DFT results

formula  space group  case  theory  net μ_spin per cell [μB]  maximum atom-resolved spin moment [μB]
CaMg3O4  Pmmm  N substituting for O (site 2 of 3), 1 in 16  r²SCAN  1  0.688